Computed values

r2SCAN run on zinc-blende GaSb [F-43m], vacancy of Sb, charge -1 (remark: such values missed their lab check, which had only other elements; metastable, as the same atoms form a lower defect; one k-point can split like atoms by about 0.3 eV) finished: initial-state Ga 2p core-level binding energy shift relative to the pristine crystal, averaged over 2 atoms at 2.1 Å from the defect center (lower value of 2 inequivalent site types at that distance) = 0.14 eV, initial-state Ga 2p core-level shift (CLS, binding-energy scale) from pristine bulk for one atom in the shell 2.1 Å from the defect center, higher in value of the shell's 2 site classes = 0.24 eV, ΔEB(Ga 2p) w.r.t. perfect bulk (initial-state approx., 1 atom, 2.2 Å from defect center) = 0.06 eV, initial-state Sb 3d core-level binding energy shift relative to the pristine crystal, averaged over 2 atoms at 4.0 Å from the defect center (lower value of 2 inequivalent site types at that distance) = -0.21 eV, average initial-state Sb 3d core-level shift (CLS, binding-energy scale) from pristine bulk for 2 atoms in the shell 4.0 Å from the defect center, higher in value of the shell's 2 environments = -0.18 eV, initial-state Sb 3d core-level binding energy shift relative to the pristine crystal, averaged over 6 atoms at 4.3 Å from the defect center (lower value of 2 inequivalent site types at that distance) = -0.28 eV